Simulation summary

TiHfCN (space group P4/mmm), +2% biaxial strain in the (001) plane / PET-MAD-S 1.6 (machine-learned potential) / lowest optical phonon at the zone centre (negative if imaginary): 191.9 cm⁻¹
orthorhombic Ba2BiNbO6 (barium bismuth niobium oxide) (space group Amm2, #38) / PBE / lowest optical phonon at the zone centre (negative if imaginary): 38.67 cm⁻¹
rhombohedral AsSbSTe2 (space group R3m, #160) / SevenNet-0+D3(BJ) (machine-learned potential) / lowest optical phonon at the zone centre (negative if imaginary): 35.94 cm⁻¹
GaB3P4 (space group P-43m) / PET-OMat-S (machine-learned potential) / lowest optical phonon at the zone centre (negative if imaginary): 179.7 cm⁻¹
2H-ScCuO2 (space group P63/mmc) / PET-OMat-S+D3(BJ) (machine-learned potential) / lowest optical phonon at the zone centre (negative if imaginary): 23.58 cm⁻¹
GaInO3 (space group P63/mmc) / PBE / lowest optical phonon at the zone centre (negative if imaginary): 80.99 cm⁻¹
tetragonal LiCaGaP2 (lithium calcium gallium phosphide) (space group I-4m2, #119) / PET-OMat-S (machine-learned potential) / lowest optical phonon at the zone centre (negative if imaginary): 77.03 cm⁻¹
tetragonal CeFeRuP2 (cerium iron ruthenium phosphide) (space group I-4m2, #119) / PET-OMat-S (machine-learned potential) / lowest optical phonon at the zone centre (negative if imaginary): 125.5 cm⁻¹
trigonal Se (space group P3221, #154), (0001) biaxial strain, ε = +1.6% / PBE+D3(BJ) / lowest optical phonon at the zone centre (negative if imaginary): 121.9 cm⁻¹
rock-salt LiCl, (110) biaxial strain, ε = +1% / PBEsol / lowest optical phonon at the zone centre (negative if imaginary): 186.7 cm⁻¹ / mean electronic relative permittivity: 3.062 / long-wavelength refractive index (mean over directions): 1.750 [measured: unstrained LiCl (Fm-3m): electronic permittivity 2.78, refractive index 1.662 (at 589 nm, 298 K)]
PdPtGeSi (space group P4mm) / SevenNet-l3i5 (machine-learned potential) (remark: doubtful: it relaxed to a cell whose proportions differ from the given one's by over 8%) / lowest optical phonon at the zone centre (negative if imaginary): 61.02 cm⁻¹
orthorhombic W2MoSi6 (tungsten molybdenum silicide) (space group C222, #21), (010)-plane biaxial strain: -3%, cell clamped out of plane / PET-OMAD-S (machine-learned potential) / lowest optical phonon at the zone centre (negative if imaginary): 157.7 cm⁻¹
rhombohedral ordered Mg0.8Zn0.2O (space group R-3m, #166) / rigid-ion Morse (force field) / lowest optical phonon at the zone centre (negative if imaginary): 112.8 cm⁻¹
tetragonal TaTiN2 (tantalum titanium nitride) (space group P4/mmm, #123), (001) biaxial strain, ε = +2.4% / revPBE / lowest optical phonon at the zone centre (negative if imaginary): 125.2 cm⁻¹
tetragonal Ga2AlAs2Sb (space group I-4m2, #119), (001) biaxial strain, ε = -0.5% / PET-MAD-S 1.6 (machine-learned potential) / lowest optical phonon at the zone centre (negative if imaginary): 69.16 cm⁻¹
hexagonal GaP / PBEsol / lowest optical phonon at the zone centre (negative if imaginary): 73.32 cm⁻¹
monoclinic Zn2PbSn intermetallic (space group Pm, #6) / MACE-MPA-0 (machine-learned potential) (remark: doubtful) / lowest optical phonon at the zone centre (negative if imaginary): 37.41 cm⁻¹
MgHgS2 (space group P-4m2), -3.6% biaxial strain in the (001) plane, other dimensions held / PBEsol / lowest optical phonon at the zone centre (negative if imaginary): 23.75 cm⁻¹
trigonal AgCuCl2 (silver copper chloride) (space group P3m1, #156), under 2 GPa pressure / PBE+D4 / lowest optical phonon at the zone centre (negative if imaginary): 51.56 cm⁻¹
B13Ge2 (space group R-3m) / PET-OMAD-S (machine-learned potential) / lowest optical phonon at the zone centre (negative if imaginary): -186.1 cm⁻¹
tetragonal BaIn2 intermetallic (space group P4/nmm, #129) / PET-OMAD-S (machine-learned potential) / lowest optical phonon at the zone centre (negative if imaginary): 45.96 cm⁻¹
hexagonal YIn2GaO6 (yttrium indium gallium oxide) (space group P-6m2, #187) / PBE / lowest optical phonon at the zone centre (negative if imaginary): 53.10 cm⁻¹
Cu2CrSnS4 (space group I-42m) / PBE / lowest optical phonon at the zone centre (negative if imaginary): 56.05 cm⁻¹
kotulskite (PdTe) (space group P63/mmc, #194) / PET-MAD-S 1.6 (machine-learned potential) / lowest optical phonon at the zone centre (negative if imaginary): 61.99 cm⁻¹
Cu2O (space group Pn-3m), +1.6% biaxial strain in the (110) plane / PBE / lowest optical phonon at the zone centre (negative if imaginary): 68.16 cm⁻¹
monoclinic HfNb2N3 (hafnium niobium nitride) (space group C2/m, #12) / SevenNet-l3i5 (machine-learned potential) / lowest optical phonon at the zone centre (negative if imaginary): 76.51 cm⁻¹
V2NbTa2C5 (space group Cm) / PET-MAD-S 1.6 (machine-learned potential) / lowest optical phonon at the zone centre (negative if imaginary): 71.89 cm⁻¹
La3RuAl2O9 (space group Cmmm) / MACE-MPA-0 (machine-learned potential) / lowest optical phonon at the zone centre (negative if imaginary): -83.11 cm⁻¹
trigonal GaAl2Sb3 (gallium aluminum antimonide) (space group P3m1, #156), under 1 GPa pressure / PBEsol / lowest optical phonon at the zone centre (negative if imaginary): 42.44 cm⁻¹
GeSi7 (space group R3m) / PET-OMat-S (machine-learned potential) / lowest optical phonon at the zone centre (negative if imaginary): 78.87 cm⁻¹
trigonal Al3P2As (space group P3m1, #156), -1.5% uniaxial deformation along [0001] / GFN1-xTB (tight binding) / lowest optical phonon at the zone centre (negative if imaginary): 58.99 cm⁻¹
trigonal TaWMoC3 (tantalum tungsten molybdenum carbide) (space group P3m1, #156) / MACE-MPA-0 (machine-learned potential) / lowest optical phonon at the zone centre (negative if imaginary): -56.58 cm⁻¹